Calculated properties

* CsNaNiH6 (space group P312): r2SCAN meta-GGA volume 16 Å³/atom
* LaAu2Al4Si (space group P4/nmm): r2SCAN meta-GGA formation energy -0.7 eV/atom
* YHg (space group Pm-3m): r2SCAN meta-GGA states at Fermi level with spin-orbit coupling 0.66 per eV per atom
* VMnCoIr (space group Pmmm, #47): r2SCAN meta-GGA bulk modulus 218 GPa